According to HSE06, InGaAl₄N₆ in Cm (remark: doubtful: it includes the strain energy of another functional's geometry) has an energy of mixing from GaAl2N3 and InAl2N3 in the Cmc21 structure of 12.81 meV/atom.